Computed values

Crystal  Case  Method  O-C bond length in the molecule [Å]  Largest displacement of an atom of the sheet [Å]  Net spin moment [μB]
one CO molecule on a free-standing h-BN monolayer with a pore of four hexagons fused like pyrene (16 atoms removed), each of the 10 pore-edge atoms saturated by one H  physisorbed on the upper side of the relaxed defect, whose two faces are inequivalent  r2SCAN+rVV10  1.135  0.53  0.00